N12 gives a nanosheet of HfSSe3Ti (Pm) (1 layer) a calculated Eg of 0.00 eV. LDA predicts that the neutral V_S defect (site 1 of 2) in CdK2S4Sn (C2) (32-atom cell, from the pure elements) (remark: doubtful: it includes the strain energy of another functional's geometry) has a defect formation enthalpy ΔHf of 1.94 eV. BLYP+D3 predicts that the neutral V_Ge defect in Br2Cl4GeRb2 (I4/mmm) (36-atom cell) has a calculated largest gap near EF of 0.689 eV and a calculated energy gap between occupied and unoccupied states of 0.689 eV. r²SCAN gives the neutral H_i defect in Ba2MgO6Se (Fm-3m) (40-atom cell, from the pure elements) a defect formation enthalpy ΔHf of 0.38 eV. PET-OMat-S (machine-learned potential) gives Al2Hf2Ni3Pd (11-20) (P3m1) (6.1 Å film) a surface energy γ of 1.88 J m⁻². GGA-PBEsol predicts that Hf substituting for Ti in CuTi2Te4 (I41/amd) (1 in 8) has a ΔE_sub of -0.21 eV. GGA-PBEsol gives MoNb5 (010) (Cmmm) (20.5 Å film) an average DOS within approximately ±0.2 eV of the Fermi level of 1.145 states/eV per atom. LDA gives CuOSSc (101) (P4/nmm) (6.6 Å film) a surface energy γ of 0.69 J m⁻².